Calculated properties

Crystal	Symmetry	Case	Functional	Remark	Result
Sr2Ir4SnSb3	P-4m2, #115	neutral V_Sb center (4-fold site), 30-atom host supercell, chemical potentials taken from the elemental phases	HSE06	doubtful: it includes the strain energy of another functional's geometry	defect formation enthalpy ΔH_f 3.12 eV
Ruddlesden-Popper Ba2SnO4	I4/mmm, #139	-	PBEsol+D3(BJ)	-	calculated largest E_g near the Fermi energy 2.664 eV; calculated energy separation between the highest filled and lowest empty states 2.664 eV
Mg3In2SnO8	Cm, #8	neutral Li_i center, 28-atom host supercell, chemical potentials taken from the elemental phases	MACE-MPA-0 (machine-learned potential)	-	defect formation enthalpy ΔH_f -0.54 eV
Rh2Al3	P-3m1	(10-10) surface, 10.8 Å film	rev-vdW-DF2	doubtful	DOS within ~0.2 eV of E_F 0.478 states/eV per atom
α-SnO	P4/nmm	Br substituting for O, 1 in 16	r2SCAN+rVV10	-	average distance from the impurity site to the 4 nearest atoms 2.907 Å; relative variation of the volume per atom 9.012 %
Mg6SeS5	Pm, #6	-	HSE06	-	average electron effective mass 0.26 m0
CaSc2Cu9	C2/m, #12	neutral V_Sc center, 36-atom host supercell, chemical potentials taken from the elemental phases	PET-OMat-S (machine-learned potential)	-	defect formation enthalpy ΔH_f 1.79 eV
CaPdMnGe2	I-4m2	(100) surface, 8.3 Å film	MS0	doubtful	spin polarisation near the Fermi level -12.72 %
In6GaP7	R3, #146	Se_P center (site 3 of 3), 1/14 substitution	HSE06	-	calculated largest E_g near the Fermi energy 1.283 eV; calculated energy separation between the highest filled and lowest empty states 0.000 eV
ZnCd3Hg6S4Te6	Pm, #6	-	r²SCAN	-	atomic volume 30.7 Å³/atom
HfZrSe3Te	C2/m, #12	nanosheet, 2L	r2SCAN+D3(BJ)	doubtful: the cells may differ in a second way, such as a distortion that only some of them made, so their differences needn't come from the stated change	electron affinity (EA) 5.13 eV
AgCuSb	P4/nmm, #129	-	vdW-DF3-opt2	-	enthalpy of formation 0.07 eV per atom
PdNiF2	R-3m	(11-20) surface, 4.3 Å film	r²SCAN	-	net spin moment 0.50 Bohr magnetons per atom
NbW2MoTe8	P3m1, #156	neutral Mo_W center (site 1 of 2), 36-atom host supercell, chemical potentials taken from the elemental phases	LDA	doubtful: it includes the strain energy of another functional's geometry	defect formation enthalpy ΔH_f -0.71 eV
Y2Pt4InGa3	P-4m2	neutral In-on-Pt antisite (site 2 of 3), 30-atom cell	r2SCAN+SOC	-	DOS within ~0.4 eV of E_F 0.493 states/eV per atom
CaSn4Se6	-	film with its surfaces parallel to the (100) planes, ca. 9 Å thick, in the ordered crystal's own setting	BEEF-vdW	-	vacuum work function 5.02 eV
CrFe4Rh	F-43m, #216	-	rMGGAC	-	DOS within ~0.4 eV of E_F 0.857 states/eV per atom; spin polarisation near the Fermi level 38.19 %; largest on-site spin moment 3.010 μB
Ga6PAs3Sb2	C222, #21	neutral V_Sb center, supercell size: 24 atoms	r²SCAN	-	mean outward NN displacement Δr around the defect -0.195 Å; max. displacement of host atoms 0.740 Å
ScZn3AlO6	R3m, #160	neutral Al_Zn center (site 2 of 3), 33-atom host supercell, chemical potentials taken from the elemental phases	HSE06	doubtful: it includes the strain energy of another functional's geometry	defect formation enthalpy ΔH_f -1.74 eV
MgHgS2	I-42d	neutral S interstitial, 40-atom cell, from the pure elements	PBEsol+D3(BJ)	doubtful: it includes the strain energy of another functional's geometry	defect formation enthalpy ΔH_f 0.56 eV
KB2SbO6	R-3, #148	neutral Cu_i center, supercell size: 40 atoms	BLYP	doubtful	net spin magnetic moment per cell 0.000 μB; largest on-site spin moment 0.000 μB
Hg2PoTe	P4/mmm, #123	As_Po center, 1/8 substitution	PBEsol	-	substitution energy 0.61 eV
Sr3Cd2P4	C2/m	(010) surface, 8.6 Å film	r²SCAN	-	electron affinity (EA) 2.74 eV
CdZn5O6	C2/m	neutral Zn vacancy (site 3 of 3), 24-atom cell	BEEF-vdW	-	calculated largest E_g near the Fermi energy 0.936 eV; calculated energy separation between the highest filled and lowest empty states 0.000 eV
post-perovskite CaIrO3	-	(110) slab, 6.0 Å thin film	HSE06	doubtful	electron affinity (EA) 4.56 eV
AcYTl2Se4	P2/m, #10	-	DD-RSH-CAM	-	calculated largest E_g near the Fermi energy 2.177 eV; calculated energy separation between the highest filled and lowest empty states 2.177 eV
Mg3Y3Zn2Al	-	film with its surfaces parallel to the (10-10) planes, ca. 13 Å thick, in the ordered crystal's own setting	HISS	-	calculated band gap 0.00 eV
CaBiO2Cl	P21/m, #11	-	LAK	doubtful: it includes the strain energy of another functional's geometry	enthalpy of formation -2.31 eV per atom
Mg2RhIn3	Pmma, #51	neutral O_i center, 24-atom host supercell, chemical potentials taken from the elemental phases	r²SCAN	-	defect formation enthalpy ΔH_f -1.67 eV
Pt2Pd3Cu	P4/mmm, #123	-	PBEsol	-	DOS within ~0.2 eV of E_F 1.548 states/eV per atom; arithmetic mean of the Voigt and Reuss shear moduli 66.38 GPa; VRH-averaged elastic modulus E 181.3 GPa; elastic stiffness constant C11 345.3 GPa; elastic stiffness constant C12 142.8 GPa; elastic stiffness constant C13 199.9 GPa
Ni3AgSn2Bi	Cm, #8	(010) slab, 4.2 Å thin film	HISS	-	DOS within ~0.2 eV of E_F 0.506 states/eV per atom
TaVSi2AsP	P4mm, #99	-	AM05	-	calculated band gap 0.00 eV